r2SCAN meta-GGA predicts that tetragonal SrCo2P2 (strontium cobalt phosphide) (space group I4/mmm, tetragonal) has a net spin moment of 0.20 Bohr magnetons per atom.
DFT (PBE) predicts that rhombohedral La2TiBiO6 (lanthanum titanium bismuth oxide) (space group R3, rhombohedral) (at p = 4 GPa) (remark: doubtful: the run may have ended in a false, metastable or unconverged electronic or spin state) has a net spin moment of 0.00 Bohr magnetons per atom.
DFT (PBEsol) gives monoclinic intermetallic Ru2FeNi (space group C2/m, monoclinic) ((001)-plane biaxial strain: +2.4%) a net spin moment of 0.56 Bohr magnetons per atom.
DFT (PBEsol) gives hexagonal FeNiP (iron nickel phosphide) (space group P-62m, hexagonal) a net spin moment of 0.39 Bohr magnetons per atom.